{"formula": "Cs2B4O5(OH)4·H2O", "sg": "No. 2", "xc": "r²SCAN shifted to the HSE06 gap", "refractive index extrapolated to infinite wavelength": 1.54, "electronic contribution to the dielectric constant": 2.36, "refractive index at a wavelength of 589 nm": 1.55, "optical anisotropy Δn in the long-wavelength limit": 0.037, "birefringence Δn at 589 nm": 0.038, "V-number": 81}
{"formula": "LaMnCoC2", "sg": "No. 119", "xc": "r2SCAN", "reflectivity at 450 nm [%]": 44, "reflectivity at 550 nm [%]": 47, "reflectivity at 633 nm [%]": 52, "reflectivity at 650 nm [%]": 52}